## NdTl₃ (#221)
PBEsol results
density of states within about 0.4 eV of the Fermi level: 1.900 states/eV per atom
largest spin moment on one atom: 3.420 μB